Simulation summary

Ru2YB2 (#70) by r²SCAN => worst-axis resistivity scaling figure of merit ρ0 × λ 59.3 ×10⁻¹⁶ Ω m²
Ga3CuSr (#63) by r²SCAN => heat of formation -0.43 eV per atom
MnTlCl4 (#66) by r2SCAN+U+rVV10 => magnetization M 0.00 μ_B/atom
ZnIrRhHf (#216) by r²SCAN => atomic volume 15.3 Å^3/atom
K-dawsonite (KAl(CO3)(OH)2) by r²SCAN => electron effective mass 0.63 mₑ
Rb3Cm(PO4)2 (#164) by r²SCAN => net magnetic moment 0.00 μB per formula unit
PdTlFr2F6 (#225) by r²SCAN => heat of formation -2.24 eV per atom
CrNaCs2H6 (#164) by r²SCAN => Weiss temperature θW -3.9 K